First-principles data

Pd4 Si2 Sr1 (P4_2/mnm, No. 136) by PET-OMAD-S (machine-learned potential) => lowest optical phonon at the zone centre (negative if imaginary) 83.32 cm⁻¹